Within PET-MAD-S 1.6 (machine-learned potential), Pd3Au3Cu2 in Immm is found to have an atomic volume of 15.1 Å^3/atom.